Calculated properties

Crystal; Symmetry; Case; Functional; Ionization potential [eV]
ZnSO4·H2O(011) surface; C2/c; outermost layer O, subsurface 2 O, from the bulk band edges; DFT-HSE06; 9.0
Ba2RuH6; Fm-3m; (110) surface, ending in 2 H over Ba2RuH2, from the bulk band edges; DFT-HSE06; 4.5
ZrVO4(110) surface; C2/m; outermost layer O, subsurface O and V, from the bulk band edges; r2SCAN+U; 5.7
InSiTe3(10-13) surface; P-31m; outermost layer Te, subsurface Te, SiTe, In, Te and Te, from the bulk band edges; DFT-HSE06; 5.5
Cu2CdGeSe2S2(100) surface; C2; outermost layer half a plane of Cu, subsurface SeS, from the bulk band edges; DFT-HSE06; 5.4
β-calcium metaphosphate(001) surface; -; outermost layer O, subsurface PO2 and O, from the bulk band edges; DFT-HSE06; 10.7
patronite VS4; C2/c; (10-1) surface, ending in S (out of 3 S) over 2 S (out of 3 S) and S, from the bulk band edges; r2SCAN+rVV10; 5.3
VB2O4(110) surface; C2/c; outermost layer O, subsurface B, from the bulk band edges; DFT-HSE06; 5.9
cesium manganese iodide(10-11) surface; P63/mmc; outermost layer half a plane of I, subsurface Mn, from the bulk band edges; DFT-HSE06; 7.0
LaY15O24(001) surface; C2; outermost layer YO3, subsurface 2 Y, from the bulk band edges; DFT-r2SCAN; 5.2
YAgW2O8; C2/m; (11-1) surface, ending in half a plane of O over half a plane of O and Ag, from the bulk band edges; DFT-r2SCAN; 7.7
In2AlSb3(001) surface; I-4m2; outermost layer half a plane of In, subsurface Sb and Al, from the bulk band edges; r2SCAN+rVV10; 4.5